{"compound": "(100) Zr5Cu2Al surface", "space_group": "I4/mmm", "system": "4.3-Å-thick slab", "method": "DFT-HSE06", "remark": "doubtful: it includes the strain energy of another functional's geometry", "surface energy [J/m2]": 1.53}
{"compound": "(010) Cs2PbZn2S4 surface", "space_group": "C2/m", "system": "8.1-Å-thick slab", "method": "DFT-PBEsol", "electron affinity [eV]": 2.40}